Simulation summary

When the reaction AlH2(acac)* → AlH(acac)* + H* on Al/Sc-terminated Al3Sc(111) (acac: acetylacetonate) is calculated with harmonic transition-state theory on optB88-vdW//rev-vdW-DF2 (remark: the same calculation in rev-vdW-DF2 missed its lab check on barriers), the log10 kf(200 °C) in s⁻¹ is 10.1, the log10 kf(300 °C) in s⁻¹ is 10.6, the log10 kf(400 °C) in s⁻¹ is 11.0, the log10 kb (s⁻¹ per site, unit coverages) at 300 °C is 7.5 and the log₁₀ of the surface reaction probability per collision from the gas phase at 300 °C is 0.0.